According to GGA-PBEsol, Cr2MoVO6 (R3) has a DOS near EF (about ±0.4 eV) of 0.365 states/eV per atom, a spin polarization near the Fermi level of -75.56 % and a largest local spin magnetic moment μ_spin of 1.803 Bohr magnetons.

At the EV93 level, the (101) surface of PdZnIn4 (P4/mmm) (3.7 Å film) (remark: doubtful) shows a DOS near EF (about ±0.2 eV) of 0.444 states/eV per atom.

According to HSE06, Mg3Zn18S9P2Te10 (P1) (middle pair) has a theoretical maximum gap around the Fermi energy of 1.732 eV and a theoretical HOMO-LUMO energy gap ΔEHL of 0.000 eV.

At the vdW-DF-C09 level, a Na_Mg center in MgPd3O6 (Cmmm) (substituted fraction x = 1/4) (remark: doubtful: it includes the strain energy of another functional's geometry) shows an energy of substitution of 3.4 eV.

At the r²SCAN level, a neutral F interstitial in In5GaP3As3 (Cm) (36-atom cell) shows a theoretical maximum gap around the Fermi energy of 0.646 eV and a theoretical HOMO-LUMO energy gap ΔEHL of 0.000 eV.

At the HSE12s level, tungsten dioxide(1 1 0) surface (Fm-3m) (film thickness 13.8 Å) shows a work function Φ of 4.5 eV. Measurements on WO2 (P21/c) find a work function of 4.95 eV.

According to HSE06, a Tl_Pb center (site 2 of 2) in Pb3CdTe4 (Cmmm) (substituted fraction x = 1/12) has a theoretical maximum gap around the Fermi energy of 0.217 eV and a theoretical HOMO-LUMO energy gap ΔEHL of 0.000 eV.

At the evGW0@r2SCAN level, a Sb_Ca center in CaMnF6 (Fm-3m) (substituted fraction x = 1/4) shows a theoretical maximum gap around the Fermi energy of 7.059 eV and a theoretical HOMO-LUMO energy gap ΔEHL of 7.059 eV.

According to r²SCAN, a neutral O interstitial in HfPt8 (I4/mmm) (27-atom cell, Pt-rich) (remark: doubtful) has an E_f of 1.7 eV.

At the M08-HX level, stannite-type Cu2HgSiTe4 shows a theoretical energy band gap of 3.2 eV.

At the GGA-PBEsol level, La2Cd3Ga2 (C2/m) shows a compression modulus of 64 GPa.

According to HSE06, a neutral Cu vacancy in Ti2MnPt2CuAl2 (P-4m2) (32-atom cell, from the pure elements) (remark: doubtful: it includes the strain energy of another functional's geometry) has an E_f of 0.2 eV.

At the MS-B86bl level, Zr5Al4 (P63/mcm) shows a DOS near EF (about ±0.4 eV) of 0.838 states/eV per atom.

According to MGGAC, MgPdAu6(1 1 0) surface (Fmmm) (film thickness 11.7 Å) has a work function Φ of 4.8 eV.

According to vdW-DF-C09, WCr4 (I4/m) (remark: doubtful: it includes the strain energy of another functional's geometry) has an enthalpy of formation of 0.1 eV/atom.

According to HSE06, Fe substituting for Cd in CdP2 (Pna21) (12.5% Fe) has a unit-cell edge length a of 9.880 Å, a length of lattice vector b of 5.407 Å, a unit-cell edge length c of 5.180 Å, a mean dopant-site bond length (CN = 4) of 2.472 Å and a ΔV/V (per-atom volumes) of -1.711 %.

According to r²SCAN, Ni3Ga2Al(11-20) surface (P-3m1) (film thickness 8.1 Å) has a ⟨dNN⟩ of 2.428 Å, a geometric slab thickness excluding atomic radii of 6.361 Å and a minimum atomic pair distance r_min of 2.382 Å.

At the HSE06 level, MgNb2S4(1 0 0) surface (Pnnm) (film thickness 5.7 Å) shows a theoretical lowest direct band-gap energy E_dir of 0.805 eV.

According to r²SCAN, Li substituting for V (7-fold site) in V5S4 (I4/m) (1 in 15) has an energy of substitution of -0.1 eV.

At the HISS level, K3InP2 (C2/c) shows a theoretical maximum gap around the Fermi energy of 1.809 eV and a theoretical HOMO-LUMO energy gap ΔEHL of 1.809 eV.

According to HSE06, Pt2Ni5Al7 (P2/m) has a DOS near EF (about ±0.4 eV) of 0.281 states/eV per atom.

According to r²SCAN, Ti3Cu2AgS8 (R-3m) has a DOS near EF (about ±0.4 eV) of 0.369 states/eV per atom, a shear modulus (VRH average) of 25.82 GPa, a polycrystalline Young's modulus (Hill) of 70.63 GPa, a C11 of 144.6 GPa, a C12 of 61.14 GPa and a C13 of 62.45 GPa.

At the HSE12s level, Sc2Cu2Sn(1 0 1) surface (P4/mbm) (film thickness 7.8 Å) shows a DOS near EF (about ±0.2 eV) of 0.448 states/eV per atom.

At the optB86b-vdW level, Mg2La3In(1 0 1) surface (P4/mmm) (film thickness 14.8 Å) shows a work function Φ of 3.1 eV.

At the HSE06 level, VMo4(1 0 0) surface (C2/m) (film thickness 18.9 Å) shows a theoretical energy band gap of 0.0 eV.

According to r²SCAN, the (100) surface of TaNbNi (Fddd) (6.3 Å film) has a surface energy σ of 2.6 J m⁻².

According to r2SCAN+D3(BJ), InGaSTe (P-6m2) has a unit-cell edge length a of 3.951 Å and a unit-cell edge length c of 16.75 Å.

At the GGA-PBEsol level, Ti3InAl2(1 0 1) surface (P4/mmm) (film thickness 8.4 Å) shows a surface energy σ of 1.9 J m⁻².

According to HSE06, Sc5Fe2Cu (Fmmm) has a DOS near EF (about ±0.4 eV) of 0.788 states/eV per atom.

According to GGA-PBEsol, an As_Te center (6-fold site) in AgTeO3 (P21/m) (substituted fraction x = 1/8) has a total spin magnetic moment of the cell of 1 Bohr magnetons and a largest local spin magnetic moment μ_spin of 0.139 Bohr magnetons.

At the GGA-PBEsol level, In8P7As (Pmmm) shows a DOS near EF (about ±0.4 eV) of 0.476 states/eV per atom.

According to HSE06, a V_Cl (q = 0) center (1-fold site) in LiCl2 (P-1) (supercell of 24 atoms, under lithium-rich conditions) (remark: doubtful: it includes the strain energy of another functional's geometry) has an E_f of -1.0 eV.